Computed values

According to r2SCAN meta-GGA, CaMnO2Cl [C2/m] has a volume per atom of 16.1 Å³/atom.

At the a photodiode's simulation (drift-diffusion, with HSE06's gap and carriers and r²SCAN's spectrum) level, ordered Cd0.8Zn0.2Se [R3m] (remark: for evenly absorbed light, since the calculation absorbs none) shows a photodiode 3 dB bandwidth of 3.18 GHz and a saturation photocurrent per unit area of 410.2 A/cm².

According to Meep, on r²SCAN, Dy2CO [I41/amd] has a wire grid polarizer contrast ratio at 193 nm of 33.2 dB and a wire grid polarizer transmission (193 nm) of 30 %.

At the HSE06 hybrid DFT level, AgPS3 [C2/m] shows a calculated minimum vertical gap between the valence and conduction bands of 2.63 eV.